PBEsol predicts that CSiTiV in Pmm2, no. 25 has a density of states within about 0.4 eV of the Fermi level of 0.647 states/eV per atom.
PBEsol predicts that the (11$\bar{2}$0) face of Al$_{2}$GdSi$_{2}$ in P$\bar{3}$m1, no. 164 (film thickness 6.3 Å) has a theoretical band gap of 0.00 eV.
HISS gives the (100) face of Ag$_{2}$Br$_{2}$Cl$_{3}$Cs$_{3}$ in I4/mmm, no. 139 (film thickness 10.2 Å) an ionization potential of 6.21 eV.
HSE06 predicts that Cd substituting for Ta in double perovskite AlO$_{6}$Sr$_{2}$Ta in Fm$\bar{3}$m, no. 225 (1 out of 4) (remark: doubtful: it includes the strain energy of another functional's geometry) has a substitution energy of 14.85 eV.
HISS predicts that a (100)-oriented MnBiS$_2$Br surface in No. 12 (18.7 Å thin film) (remark: not the ground state) has an ionization potential of 5.40 eV.
EV93 predicts that Ag$_{2}$O$_{6}$TeZn$_{2}$ in C2/m, no. 12 has a mean electron effective mass of 0.46 electron masses.
PBEsol+U predicts that CrK$_{3}$O$_{8}$ in I$\bar{4}$2m, no. 121 has a largest spin moment on one atom of 1.372 μB.
SG4 predicts that neutral antisite Sn on the Rh sublattice in Rh$_{3}$SnSr$_{2}$ in R$\bar{3}$m, no. 166 (24-atom simulation cell, with respect to the elemental phases) (remark: doubtful: it includes the strain energy of another functional's geometry) has a formation energy of -0.47 eV.